{"compound": "tetragonal Ta4FeCo", "space_group": "I422", "system": "neutral Co vacancy (VCo), 24-atom cell, chemical potentials of the pure elements", "method": "hybrid DFT (HSE06)", "remark": "doubtful: it includes the strain energy of another functional's geometry", "E_f [eV]": 2.40}
{"compound": "monoclinic Zr2TiN2", "space_group": "C2/m", "system": "neutral N vacancy (VN) (next to 2 Ti and 4 Zr), 30-atom cell, chemical potentials of the pure elements", "method": "hybrid DFT (HSE06)", "remark": "doubtful: it includes the strain energy of another functional's geometry", "E_f [eV]": 4.14}